Calculated properties

As₄Te₃SeCl₄ [P1, triclinic] by rVV10 (remark: doubtful: the cell and its end members may not have kept one structure) -> E_mix (ref. AsSeCl and AsTeCl, both C2/m) 3.217 meV/atom